Calculated properties

Compound	Functional	Remark	Result
single adatom of Ta at a step of type A (square microfacet) on Rh(111)	PBEsol	the same calculation in r2SCAN+rVV10 missed its lab check on barriers; the adatom is metastable, as it's lower once it enters or rearranges the surface	activation energy for adatom hopping on the upper terrace 0.414 eV; edge-diffusion activation barrier at the lower step edge (hop mechanism) 0.702 eV; step-descent barrier by hopping, from the upper step edge 1.324 eV; Ehrlich–Schwoebel barrier for hopping (step-descent saddle energy minus terrace saddle energy) 1.125 eV; step-descent barrier by exchange, from the upper step edge 0.294 eV; additional step-edge barrier for exchange descent, taken as descent saddle energy minus terrace saddle energy 0.094 eV
a single Ti adatom at a close-packed step of Ag(100)	RPBE	the same calculation in r2SCAN+rVV10 missed its lab check on barriers; the adatom is metastable, as it's lower once it enters or rearranges the surface	activation energy for adatom hopping on the upper terrace 0.542 eV; edge-diffusion activation barrier at the lower step edge (hop mechanism) 0.307 eV; step-descent barrier by hopping, from the upper step edge 0.822 eV; Ehrlich–Schwoebel barrier for hopping (step-descent saddle energy minus terrace saddle energy) 0.349 eV; step-descent barrier by exchange, from the upper step edge 0.164 eV; additional step-edge barrier for exchange descent, taken as descent saddle energy minus terrace saddle energy -0.308 eV
single adatom of Ir at a step of type A (square microfacet) on Hf(0001)	PBEsol	the same calculation in r2SCAN+rVV10 missed its lab check on barriers	activation energy for adatom hopping on the upper terrace 0.480 eV; edge-diffusion activation barrier at the lower step edge (hop mechanism) 0.819 eV; step-descent barrier by hopping, from the upper step edge 0.865 eV; Ehrlich–Schwoebel barrier for hopping (step-descent saddle energy minus terrace saddle energy) 0.378 eV; step-descent barrier by exchange, from the upper step edge 0.569 eV; additional step-edge barrier for exchange descent, taken as descent saddle energy minus terrace saddle energy 0.082 eV
single Hf adatom at a close-packed step of Nb(110)	PBEsol	the same calculation in r2SCAN+rVV10 missed its lab check on barriers	activation energy for adatom hopping on the upper terrace 0.217 eV; edge-diffusion activation barrier at the lower step edge (hop mechanism) 0.349 eV; step-descent barrier by hopping, from the upper step edge 1.429 eV; Ehrlich–Schwoebel barrier for hopping (step-descent saddle energy minus terrace saddle energy) 1.144 eV; step-descent barrier by exchange, from the upper step edge 0.523 eV; additional step-edge barrier for exchange descent, taken as descent saddle energy minus terrace saddle energy 0.237 eV
isolated In atom adsorbed at the B-type ledge of Al(111) (triangular microfacet geometry)	RPBE	the same calculation in r2SCAN+rVV10 missed its lab check on barriers	activation energy for adatom hopping on the upper terrace 0.034 eV; edge-diffusion activation barrier at the lower step edge (hop mechanism) 0.210 eV; step-descent barrier by hopping, from the upper step edge 0.057 eV; Ehrlich–Schwoebel barrier for hopping (step-descent saddle energy minus terrace saddle energy) 0.037 eV; step-descent barrier by exchange, from the upper step edge 0.204 eV; additional step-edge barrier for exchange descent, taken as descent saddle energy minus terrace saddle energy 0.184 eV
isolated Pt atom adsorbed at the B-type ledge of Zr(0001) (triangular microfacet geometry)	PBEsol	the same calculation in r2SCAN+rVV10 missed its lab check on barriers	activation energy for adatom hopping on the upper terrace 0.283 eV; edge-diffusion activation barrier at the lower step edge (hop mechanism) 0.126 eV; step-descent barrier by hopping, from the upper step edge 1.493 eV; Ehrlich–Schwoebel barrier for hopping (step-descent saddle energy minus terrace saddle energy) 1.241 eV; step-descent barrier by exchange, from the upper step edge 0.341 eV; additional step-edge barrier for exchange descent, taken as descent saddle energy minus terrace saddle energy 0.088 eV
single adatom of Ni at a step of type A (square microfacet) on Au(111)	RPBE	the same calculation in r2SCAN+rVV10 missed its lab check on barriers	activation energy for adatom hopping on the upper terrace 0.163 eV; edge-diffusion activation barrier at the lower step edge (hop mechanism) 0.620 eV; step-descent barrier by hopping, from the upper step edge 0.444 eV; Ehrlich–Schwoebel barrier for hopping (step-descent saddle energy minus terrace saddle energy) 0.239 eV; step-descent barrier by exchange, from the upper step edge 0.035 eV; additional step-edge barrier for exchange descent, taken as descent saddle energy minus terrace saddle energy -0.169 eV
single adatom of Al at a step of type A (square microfacet) on Pd(111)	r2SCAN+rVV10	this method missed its lab check on barriers; the adatom is metastable, as it's lower once it enters or rearranges the surface; the slab's magnetism may be an artefact	activation energy for adatom hopping on the upper terrace 0.167 eV; edge-diffusion activation barrier at the lower step edge (hop mechanism) 0.592 eV; step-descent barrier by hopping, from the upper step edge 0.609 eV; Ehrlich–Schwoebel barrier for hopping (step-descent saddle energy minus terrace saddle energy) 0.559 eV; step-descent barrier by exchange, from the upper step edge 0.067 eV; additional step-edge barrier for exchange descent, taken as descent saddle energy minus terrace saddle energy 0.018 eV
single adatom of Zn at a step of type A (square microfacet) on Ru(0001)	PBEsol	the same calculation in r2SCAN+rVV10 missed its lab check on barriers	activation energy for adatom hopping on the upper terrace 0.096 eV; edge-diffusion activation barrier at the lower step edge (hop mechanism) 0.484 eV; step-descent barrier by hopping, from the upper step edge 0.204 eV; Ehrlich–Schwoebel barrier for hopping (step-descent saddle energy minus terrace saddle energy) 0.221 eV
single Zn adatom at a close-packed step of fcc Co(100)	r2SCAN+rVV10	this method missed its lab check on barriers	activation energy for adatom hopping on the upper terrace 0.387 eV; edge-diffusion activation barrier at the lower step edge (hop mechanism) 0.346 eV; step-descent barrier by hopping, from the upper step edge 0.388 eV; Ehrlich–Schwoebel barrier for hopping (step-descent saddle energy minus terrace saddle energy) 0.090 eV; step-descent barrier by exchange, from the upper step edge 0.766 eV; additional step-edge barrier for exchange descent, taken as descent saddle energy minus terrace saddle energy 0.468 eV
isolated Nb atom adsorbed at the B-type ledge of Cu(111) (triangular microfacet geometry)	r2SCAN+rVV10	this method missed its lab check on barriers; the adatom is metastable, as it's lower once it enters or rearranges the surface; functionals disagree on its spin	activation energy for adatom hopping on the upper terrace 0.015 eV; edge-diffusion activation barrier at the lower step edge (hop mechanism) 0.194 eV; step-descent barrier by hopping, from the upper step edge 0.831 eV; Ehrlich–Schwoebel barrier for hopping (step-descent saddle energy minus terrace saddle energy) 0.827 eV; step-descent barrier by exchange, from the upper step edge 0.027 eV; additional step-edge barrier for exchange descent, taken as descent saddle energy minus terrace saddle energy 0.022 eV
isolated Ni atom adsorbed at the B-type ledge of Mg(0001) (triangular microfacet geometry)	RPBE	the same calculation in r2SCAN+rVV10 missed its lab check on barriers; the adatom is metastable, as it's lower once it enters or rearranges the surface	activation energy for adatom hopping on the upper terrace 0.082 eV; edge-diffusion activation barrier at the lower step edge (hop mechanism) 0.265 eV; step-descent barrier by hopping, from the upper step edge 0.635 eV; Ehrlich–Schwoebel barrier for hopping (step-descent saddle energy minus terrace saddle energy) 0.494 eV; step-descent barrier by exchange, from the upper step edge 0.000 eV; additional step-edge barrier for exchange descent, taken as descent saddle energy minus terrace saddle energy -0.140 eV